Simulation summary

TaLiO3 (R3c), structure type LiNbO3, equal biaxial tensile strain parallel to (0001), stress-free along the normal by r2SCAN (remark: the structure may change to another form before the highest stress; past the first instability in r2SCAN) → distance between the Li-O neighbours that the load stretches most (at 14.5% biaxial strain) 3.057 Å, distance between the Li-O neighbours that the load stretches most (at 15% biaxial strain) 3.064 Å, distance between the Li-O neighbours that the load stretches most (at 16% biaxial strain) 3.083 Å, distance between the Li-O neighbours that the load stretches most (at 18% biaxial strain) 3.121 Å, distance between the Li-O neighbours that the load stretches most (at 20% biaxial strain) 3.156 Å, distance between the Li-O neighbours that the load stretches most (at 22% biaxial strain) 3.193 Å